Simulation summary

Cu2GaTlS4 (I-42m) was studied in MACE-MPA-0 (machine-learned potential), where its volume equals 21 Å³/atom.
Rh2AgZn3 (P4/mmm) was studied in DFT-r2SCAN, where its volume equals 14 Å³/atom.